| Compound | Case | Functional | Remark | Result |
|---|---|---|---|---|
| 2H-MoTe2 (P63/mmc) with P on 1.56% of the Te sites (4.1×10²⁰ cm⁻³) | bulk layered crystal, periodic array of neutral dopants, at the undoped r2SCAN+rVV10 lattice, no spin-orbit coupling | TASK on r2SCAN+rVV10 geometries | not checked against measurements; its carriers are neither clearly free nor bound | total moment μ_tot per dopant 0.98 μ_B; magnetic moment of the phosphorus atom 0.18 μ_B; spin moment on the atoms adjacent to P 0.22 μ_B |
| R3m γ-InSe with 6.25% N_Se (N concentration 1.1×10²¹ cm⁻³) | bulk layered crystal, ordered array of neutral dopants, site bonded to 3 In in the upper half of its layer (along z), undoped r2SCAN+rVV10 lattice, site symmetry 3m, no SOC | TASK on r2SCAN+rVV10 geometries | not checked against measurements; another form is close in energy, and other methods may prefer it; its carriers are neither clearly free nor bound | total moment μ_tot per dopant 1 μ_B; magnetic moment of the nitrogen atom 0.49 μ_B; spin moment on the atoms adjacent to N -0.01 μ_B |
| monoclinic β polymorph of Ga2O3 (C2/m) with Ga-site V doping (site fraction 4.17%, dopant density 1.6×10²¹/cm³) | charge-neutral periodic doping, site bonded to 6 oxygen atoms, cell fixed to the undoped r2SCAN lattice, dopant site symmetry m, no spin-orbit interaction | r2SCAN | not checked against measurements | total moment μ_tot per dopant 2 μ_B; magnetic moment of the vanadium atom 1.85 μ_B; spin moment on the atoms adjacent to V -0.03 μ_B |
| R3m-phase InGaZnO4 doped on the Ga site at Mn/(Mn + Ga) = 11.1 at.% (1.4×10²¹ Mn atoms/cm³) | Ga and Zn separated into different layers, periodic neutral dopants, undoped r2SCAN lattice parameters, site sym. m | r2SCAN | not checked against measurements | total moment μ_tot per dopant 4 μ_B |
| 3C-SiC (space group F-43m) doped with 3.0×10²¹ cm⁻³ Be occupying 6.25% of the Si sites | non-SOC calculation, ordered array of charge-neutral dopants, undoped r2SCAN cell parameters, dopant point group -43m | HSE06 on r2SCAN geometries | not checked against measurements; another form is close in energy, and other methods may prefer it; unreliable, as the coarse k-mesh may polarize the carriers falsely; its carriers are neither clearly free nor bound | total moment μ_tot per dopant 1.99 μ_B; magnetic moment of the beryllium atom 0.11 μ_B; spin moment on the atoms adjacent to Be 0.70 μ_B |
| InAlP2 in the P-4m2 structure with 3.12% substitution of Al by Ge (3.4×10²⁰ cm⁻³) | ordered alloy phase, periodic dopants in the neutral charge state, undoped r2SCAN lattice vectors, spin-orbit effects omitted | TASK on r2SCAN geometries | not checked against measurements | total moment μ_tot per dopant 0.99 μ_B; magnetic moment of the germanium atom 0.21 μ_B; spin moment on the atoms adjacent to Ge 0.32 μ_B |
| monoclinic β polymorph of Ga2O3 (C2/m) with Ga-site V doping (site fraction 8.33%, dopant density 3.2×10²¹/cm³) | uncharged dopants in a regular array, each next to 6 oxygen atoms, r2SCAN lattice as before doping, SOC ignored | TASK on r2SCAN geometries | not checked against measurements | total moment μ_tot per dopant 2 μ_B; magnetic moment of the vanadium atom 1.98 μ_B; spin moment on the atoms adjacent to V -0.16 μ_B |
| heavily doped SiGe (F-43m) with 1.56% substitution of Ge by Mg ([Mg] = 3.7×10²⁰ cm⁻³) | ordered alloy phase, periodic dopants in the neutral charge state, undoped r2SCAN lattice vectors, spin-orbit effects omitted | TASK on r2SCAN geometries | not checked against measurements; its carriers are neither clearly free nor bound | total moment μ_tot per dopant 1.41 μ_B; magnetic moment of the magnesium atom 0.04 μ_B; spin moment on the atoms adjacent to Mg 0.28 μ_B |